Computed values

Q: What does r²SCAN give for ThGa2 (I41/amd)?
A: The colour CIELAB (L*) is 79, the colour CIELAB (a*) is -1, the colour CIELAB (b*) is 2 and the colour CIELAB (C*) is 3.

Q: What does r²SCAN give for Ti2Pt2Au (P4/mbm)?
A: The colour CIELAB (L*) is 78, the colour CIELAB (a*) is -3, the colour CIELAB (b*) is 8 and the colour CIELAB (C*) is 9.

Task: estimate the r²SCAN result for NbPd14Ag (P4/mmm, tetragonal).
Answer: colour CIELAB (L*) 86, colour CIELAB (a*) -1, colour CIELAB (b*) 5 and colour CIELAB (C*) 5

Task: estimate the r²SCAN result for Sc4MgAl3 (P4/mmm).
Answer: colour CIELAB (L*) 81, colour CIELAB (a*) -1, colour CIELAB (b*) 4 and colour CIELAB (C*) 4

Q: What does r²SCAN give for SrPt4In (F-43m)?
A: The colour CIELAB (L*) is 81, the colour CIELAB (a*) is 2, the colour CIELAB (b*) is -2 and the colour CIELAB (C*) is 3.

Q: What does r²SCAN give for BaPd12Si6 (R-3m, rhombohedral)?
A: The colour CIELAB (L*) is 76, the colour CIELAB (a*) is -6, the colour CIELAB (b*) is 7 and the colour CIELAB (C*) is 9.

Q: What does r²SCAN give for CaMnFeP2 (I-4m2, tetragonal)?
A: The colour CIELAB (L*) is 72, the colour CIELAB (a*) is 3, the colour CIELAB (b*) is 7 and the colour CIELAB (C*) is 8.

Q: What does r²SCAN give for SrLaN4 (C2, monoclinic)?
A: The colour CIELAB (L*) is 79, the colour CIELAB (a*) is 3, the colour CIELAB (b*) is 22 and the colour CIELAB (C*) is 22.

Q: What does r²SCAN give for Sc2ZrPt9 (P4/mmm)?
A: The colour CIELAB (L*) is 81, the colour CIELAB (a*) is 1, the colour CIELAB (b*) is -3 and the colour CIELAB (C*) is 4.

Task: estimate the r2SCAN+rVV10 result for TaNiSe3 (P21/m).
Answer: colour CIELAB (L*) 68, colour CIELAB (a*) 1, colour CIELAB (b*) 6 and colour CIELAB (C*) 6

Task: estimate the r²SCAN result for LaMg9Rh2 (I41/amd).
Answer: colour CIELAB (L*) 83, colour CIELAB (a*) 1, colour CIELAB (b*) 1 and colour CIELAB (C*) 2

Task: estimate the r²SCAN result for La3Ir2Sn7 (Cmmm, orthorhombic).
Answer: colour CIELAB (L*) 79, colour CIELAB (a*) 0.00, colour CIELAB (b*) 5 and colour CIELAB (C*) 5

Task: estimate the r²SCAN result for HfNiPtIn (F-43m, cubic).
Answer: colour CIELAB (L*) 71, colour CIELAB (a*) 6, colour CIELAB (b*) 1 and colour CIELAB (C*) 6

Task: estimate the r2SCAN+rVV10 result for TlPdTe (C2/m, monoclinic).
Answer: colour CIELAB (L*) 77, colour CIELAB (a*) -2, colour CIELAB (b*) 0.00 and colour CIELAB (C*) 2

Q: What does r²SCAN give for Pr2MoC2 (P42/mnm, tetragonal)?
A: The colour CIELAB (L*) is 73, the colour CIELAB (a*) is 2, the colour CIELAB (b*) is 1 and the colour CIELAB (C*) is 3.

Q: What does r²SCAN give for YRu4As12 (Im-3, cubic)?
A: The colour CIELAB (L*) is 74, the colour CIELAB (a*) is 1, the colour CIELAB (b*) is -2 and the colour CIELAB (C*) is 2.

Q: What does r2SCAN+rVV10 give for RbHPo (Amm2, orthorhombic)?
A: The colour CIELAB (L*) is 70, the colour CIELAB (a*) is -1, the colour CIELAB (b*) is 2 and the colour CIELAB (C*) is 2.

Task: estimate the r²SCAN result for Sr4PtAu (P4/mmm, tetragonal).
Answer: colour CIELAB (L*) 90, colour CIELAB (a*) -15, colour CIELAB (b*) 19 and colour CIELAB (C*) 24

Q: What does r²SCAN give for CaNi5Ga2 (Immm, orthorhombic)?
A: The colour CIELAB (L*) is 83, the colour CIELAB (a*) is 0.00, the colour CIELAB (b*) is 6 and the colour CIELAB (C*) is 6.

Q: What does r²SCAN give for Zr4Ir7Ga6 (Im-3m)?
A: The colour CIELAB (L*) is 79, the colour CIELAB (a*) is 1, the colour CIELAB (b*) is -4 and the colour CIELAB (C*) is 4.

Task: estimate the r²SCAN result for Y2MgCu4Ga3 (P-4m2).
Answer: colour CIELAB (L*) 78, colour CIELAB (a*) 12, colour CIELAB (b*) 17 and colour CIELAB (C*) 21

Task: estimate the r²SCAN result for Ba3Sr (P4/mmm).
Answer: colour CIELAB (L*) 77, colour CIELAB (a*) 1, colour CIELAB (b*) 5 and colour CIELAB (C*) 5

Task: estimate the r²SCAN result for Hf2SnC (R3m).
Answer: colour CIELAB (L*) 73, colour CIELAB (a*) 3, colour CIELAB (b*) -4 and colour CIELAB (C*) 5

Task: estimate the r²SCAN result for Y4Rh2Cu (R-3m, rhombohedral).
Answer: colour CIELAB (L*) 73, colour CIELAB (a*) 6, colour CIELAB (b*) 7 and colour CIELAB (C*) 10

Q: What does r²SCAN give for Y3Sc2S7 (C2/m)?
A: The colour CIELAB (L*) is 50, the colour CIELAB (a*) is -2, the colour CIELAB (b*) is -9 and the colour CIELAB (C*) is 9.

Q: What does r2SCAN+rVV10 give for Ba3La3ScTe8 (R-3m, rhombohedral)?
A: The colour CIELAB (L*) is 53, the colour CIELAB (a*) is -4, the colour CIELAB (b*) is -12 and the colour CIELAB (C*) is 12.

Q: What does r2SCAN+rVV10 give for Au2SnBi (R3m)?
A: The colour CIELAB (L*) is 91, the colour CIELAB (a*) is 0.00, the colour CIELAB (b*) is 2 and the colour CIELAB (C*) is 2.

Task: estimate the r²SCAN result for Ba2CaAg2 (P4/mbm, tetragonal).
Answer: colour CIELAB (L*) 79, colour CIELAB (a*) 6, colour CIELAB (b*) 11 and colour CIELAB (C*) 13

Q: What does r²SCAN give for BaRh2As2 (C2/c)?
A: The colour CIELAB (L*) is 73, the colour CIELAB (a*) is 1, the colour CIELAB (b*) is 5 and the colour CIELAB (C*) is 5.

Task: estimate the r²SCAN result for Mg2Pd9Sn (I4mm, tetragonal).
Answer: colour CIELAB (L*) 82, colour CIELAB (a*) 3, colour CIELAB (b*) 3 and colour CIELAB (C*) 4

Q: What does r2SCAN+rVV10 give for TaSbS4 (P2/m, monoclinic)?
A: The colour CIELAB (L*) is 66, the colour CIELAB (a*) is 7, the colour CIELAB (b*) is 7 and the colour CIELAB (C*) is 10.

Task: estimate the r²SCAN result for ScZnSn (P63/mmc, hexagonal).
Answer: colour CIELAB (L*) 78, colour CIELAB (a*) 1, colour CIELAB (b*) 2 and colour CIELAB (C*) 3